DFT results

compound	space group	case	method	remark	result
InGaZnO4	P2/m	vacancy of Zn, Ga and Zn ordered in rows, charge +1, spin 1/2, about C1 symmetry, nucleus: In with 6 O at 2.15 to 2.25 Å, 3.97 Å from the atom with the most spin	hybrid DFT (HSE06)	the state is in doubt; the isotropic part lacks core polarization	A(¹¹⁵In) principal value (smallest in magnitude) -3.95 MHz; ¹¹⁵In A-tensor principal component (middle in magnitude) -4.68 MHz; principal ¹¹⁵In hyperfine coupling constant of largest magnitude -4.85 MHz
dehydrated amorphous SiO2 surface exposing strained silicon atoms and bearing 1.4 free OH groups per square nanometer	-	C atom (bonded to 3 H, and to Si of the surface) of intact adsorbed AlMe3, surface concentration Γ = 0.69 nm⁻²	r2SCAN ΔSCF on r2SCAN+rVV10 geometries	its lab check passed, but had no case like this; one small patch, and a learned potential made the glass; the surface is metastable, as it has a lower form; partly dissociated, with a bond stretched by over 18%; at best metastable, as a reacted form is lower	C 1s core-electron binding energy (CEBE) from the adsorbate-free substrate's vacuum level on a scale anchored to one measured line 290.51 eV